## W(110) surface, bare before 14.2 O per nm² were added, one impact of a neutral 15 eV Ar atom, incident along the normal, aimed at a point 0.1 Å from the middle of the widest gap between the top atoms, on a line that passes 1.47 Å from O 1.2 Å above the top and 1.59 Å from O 1.2 Å above the top, slab at 0 K, depths below the host's highest atom, negative above it
r2SCAN molecular dynamics results
remark: one trajectory, not a mean
distance from the projectile to its nearest atom (at 64.3 fs): 2.21 Å
distance from the projectile to its nearest atom (at 77 fs): 2.64 Å
distance from the projectile to its nearest atom (at 88.8 fs): 3.12 Å
distance from the projectile to its nearest atom (at 100.6 fs): 3.43 Å
distance from the projectile to its nearest atom (at 112.3 fs): 3.76 Å